Calculations on ordered W0.5Mo0.5Rh2 (C2/m, No. 12) with r2SCAN yield a DOS at the Fermi level (SOC included) of 1.01 per eV per atom.

With r2SCAN, we obtain for La3Ni7Ag2 (R-3m, No. 166) a 400–700 nm absorption cross section per volume of a sphere in water in the small-particle limit of 14 μm²/μm³ and a 700–1350 nm absorption cross section per volume of a sphere in water in the small-particle limit of 4.1 μm²/μm³.